Calculations on an In atom (bonded to 6 O; 2.52 Å from the defect) at an O vacancy holding one H (charge -1; as H on metal; the missing O was bonded to 2 Ga and 1 Zn; nearest metals Ga at 1.6 Å, Zn at 1.7 Å, Ga at 2.1 Å, Ga at 3.1 Å and Zn at 3.5 Å) in amorphous InGaZnO4 (cooled at 3 K/ps) with HSE06 on r2SCAN geometries (remark: such values missed their lab check, which had only other elements; a learned potential made the glass; it may ionize in a larger cell; metals trap two of the electrons, and in HSE06 such forms are almost never as stable as charge +1) yield a ¹¹⁵In quadrupolar coupling constant C_Q of 269 MHz.